Crystal; Space group; System; Theory; Result
V5Mo3; #123; W at the Mo position (site 2 of 2), sublattice concentration 1/12; PBEsol; substitution energy 0.11 eV
Ni6In2C (111); #225; 13.0 Å thick layer; r²SCAN+rVV10; mean density of states in a window of roughly ±0.2 eV centred on EF 0.566 states/eV per atom
Cs2LuAgCl6; #225; neutral Cl vacancy, 40-atom supercell; r2SCAN; "average outward relaxation of the first-neighbor shell around the defect -0.852 angstrom; largest displacement of a host atom 1.557 angstrom"
ordered Cd0.75Hg0.25Se (110); #26; 11.3 Å thick layer; HSE06; theoretical lowest direct bandgap 1.891 eV
Al3InPSb3; Pm; -; r2SCAN; "density ρ 4.323 g cm⁻³; mean nearest-neighbor separation 2.572 angstrom; a 7.478 angstrom; unit-cell edge length b 4.315 angstrom; lattice parameter c 14.31 angstrom; β angle of the conventional unit cell 99.98 deg"
Y2CN2O2 (11-20); #164; 5.5 Å thick layer; optB86b-vdW; electron affinity (EA) 2.10 eV
Ag2CuSnS4; #82; -; HSE12; mean density of states in a window of roughly ±0.4 eV centred on EF 0.473 states/eV per atom
Ba2Pd6BSb; C2/m; neutral B-on-Pd antisite, 30-atom cell, from the pure elements; PBEsol; E_form 1.60 eV
chalcopyrite Ga0.5Al0.5As (110); #122; 14.0 Å thick layer; WC; IP 5.13 eV
CuNiO2; C2/m; -; MACE-MPA-0 (machine-learned potential); volume per atom 10.0 Å³/atom
In7As4Sb3; #146; -; HSE06; "theoretical largest energy gap near the Fermi level 0.293 eV; theoretical ε(lowest unoccupied) − ε(highest occupied) 0.293 eV"
InCrGaF6; C2; neutral F vacancy (site 3 of 3), 27-atom cell, from the pure elements; r2SCAN; E_form 4.47 eV